Simulation summary

Q: What does r2SCAN+rVV10 give for monoclinic CuCdGaS3 in Cc, #9?
A: The density is 4.64 g/cm³, the energy above competing phases is 25 meV/atom and the cohesive energy is 3.67 eV/atom.